First-principles data

[r2SCAN+rVV10] C2H6 on the hydroxylated (001) facet of anatase-phase TiO2 carrying 4.7 terminal OH groups per nm², not dissociated, surface concentration 0.78E14 cm-2 (remark: the real surface's reconstruction is left out): shortest nonbonded distance from adsorbate H to surface Ti = 3.06 Å, largest change in C-H bond length on adsorption = 0.003 Å, largest change in C-C bond length on adsorption = 0.000 Å